First-principles data

amorphous SiO2 with 4.1 OH per nm², (cyclopentadienyl)tris(dimethylamido)hafnium adsorbed on a full inhibitor layer of acetic acid (bound by AcOH + OH* → C2H3O2* + H2O; 3.4 per nm²), less one molecule per cell,, 1.45 nm² cell, gas at 10 Pa; transition-state theory on optB88-vdW//r²SCAN+rVV10 (remark: not checked against measurements; one patch of a glass that a learned potential made; the slab has a lower form; with estimated vibrations); log10 of the equilibrium fractional coverage by the intact molecule, ignoring reactions (250 °C) -4.5
bare W(110), (tert-butylimido)tris(dimethylamido)tantalum adsorbed on a full inhibitor layer of butanethiol (bound by BuSH → C4H9* + S* + ½ H2; 2.7 per nm²), less one molecule per cell,, 1.48 nm² cell, gas at 10 Pa; transition-state theory on optB88-vdW//r²SCAN+rVV10 (remark: not checked against measurements; the inhibitors move aside, over an unknown barrier; with estimated vibrations); log10 of the equilibrium fractional coverage by the intact molecule, ignoring reactions (250 °C) -9.6
amorphous Si3N4 with 4.3 NH2 and 4.3 NH per nm², tricarbonyl(trimethylenemethane)ruthenium adsorbed on a full inhibitor layer of trichloro(propyl)silane (bound by Si(nPr)Cl3 + H* → SiC3H7Cl2* + HCl; 2.6 per nm²), less one molecule per cell,, 1.16 nm² cell, gas at 10 Pa; transition-state theory on HSE06-D3(BJ)//r²SCAN+rVV10 (remark: not checked against measurements; one patch of a glass that a learned potential made; the slab has a lower form; with estimated vibrations); log10 of the equilibrium fractional coverage by the intact molecule, ignoring reactions (250 °C) -9.3